{"compound": "3-atom iridium cluster on the α-cristobalite SiO2(101) surface functionalized with 4.9 Si-CH3 groups/nm²", "system": "lowest-energy isomer identified, without surface reaction", "method": "r2SCAN+rVV10", "remark": "this method missed its lab check; rests on an intact structure that is metastable against reacting with the surface", "per-atom dissociation energy of the supported cluster into isolated adatoms [eV]": 2.72, "energy to remove one atom from the cluster as an isolated adatom [eV]": 4.17, "excess energy per atom relative to the bulk metal [eV]": 4.22, "E_bind per atom, free-atom reference (positive = stable) [eV]": 3.35}
{"compound": "Mn_3/TiN(100) (clean surface)", "system": "lowest-energy isomer identified, without surface reaction", "method": "PBEsol", "remark": "the same calculation in r2SCAN+rVV10 missed its lab check; its magnetic state differs between methods", "per-atom dissociation energy of the supported cluster into isolated adatoms [eV]": 0.77, "energy to remove one atom from the cluster as an isolated adatom [eV]": 1.03, "E_bind per atom, free-atom reference (positive = stable) [eV]": 2.62}
{"compound": "Co 4-mer on monolayer hexagonal BN", "system": "lowest-energy isomer identified, without surface reaction", "method": "PBEsol", "remark": "the same calculation in r2SCAN+rVV10 missed its lab check; a cluster changed between flat and heaped in this method", "per-atom dissociation energy of the supported cluster into isolated adatoms [eV]": 2.10, "energy to remove one atom from the cluster as an isolated adatom [eV]": 3.51, "excess energy per atom relative to the bulk metal [eV]": 2.82, "E_bind per atom, free-atom reference (positive = stable) [eV]": 3.00, "binding energy relative to separate adsorbed clusters of 2 and 2 atoms (positive if bound) [eV]": 3.33}
{"compound": "4-atom Mo nucleus on a Ru(0001) substrate", "system": "lowest-energy isomer identified, without surface reaction", "method": "RPBE", "remark": "the same calculation in r2SCAN+rVV10 missed its lab check", "per-atom dissociation energy of the supported cluster into isolated adatoms [eV]": 0.01, "energy to remove one atom from the cluster as an isolated adatom [eV]": 0.02, "excess energy per atom relative to the bulk metal [eV]": 0.85, "E_bind per atom, free-atom reference (positive = stable) [eV]": 4.80, "binding energy relative to separate adsorbed clusters of 2 and 2 atoms (positive if bound) [eV]": 0.38}
{"compound": "Ni_4 cluster on the clean α-Al2O3(0001) surface", "system": "lowest-energy isomer identified, without surface reaction", "method": "r2SCAN+rVV10", "remark": "this method missed its lab check; the flat form isn't level", "per-atom dissociation energy of the supported cluster into isolated adatoms [eV]": 1.06, "energy to remove one atom from the cluster as an isolated adatom [eV]": 1.65, "excess energy per atom relative to the bulk metal [eV]": 1.75, "E_bind per atom, free-atom reference (positive = stable) [eV]": 3.09, "binding energy relative to separate adsorbed clusters of 2 and 2 atoms (positive if bound) [eV]": 1.55}
{"compound": "Ag_3 on H-terminated Si(100)-(2×1), one H per dimer atom", "system": "lowest-energy isomer identified, without surface reaction", "method": "rev-vdW-DF2", "remark": "the same calculation in r2SCAN+rVV10 missed its lab check", "per-atom dissociation energy of the supported cluster into isolated adatoms [eV]": 0.42, "energy to remove one atom from the cluster as an isolated adatom [eV]": 0.45, "excess energy per atom relative to the bulk metal [eV]": 1.35, "E_bind per atom, free-atom reference (positive = stable) [eV]": 1.42}
{"compound": "a 6-atom Nb cluster on monolayer MoS2", "system": "lowest form found, unreacted with the surface", "method": "PBEsol", "remark": "the same calculation in r2SCAN+rVV10 missed its lab check", "per-atom dissociation energy of the supported cluster into isolated adatoms [eV]": 2.44, "excess energy per atom relative to the bulk metal [eV]": 2.07}
{"compound": "cluster of 4 Cu atoms on the clean Ta termination of θ-TaN(0001)", "system": "lowest-energy isomer identified, without surface reaction", "method": "r2SCAN+rVV10", "remark": "this method missed its lab check; the program warned about an electronic state; the slab's magnetism may be an artefact", "per-atom dissociation energy of the supported cluster into isolated adatoms [eV]": 0.15, "energy to remove one atom from the cluster as an isolated adatom [eV]": 0.26, "excess energy per atom relative to the bulk metal [eV]": -0.19, "E_bind per atom, free-atom reference (positive = stable) [eV]": 4.33, "binding energy relative to separate adsorbed clusters of 2 and 2 atoms (positive if bound) [eV]": 0.43}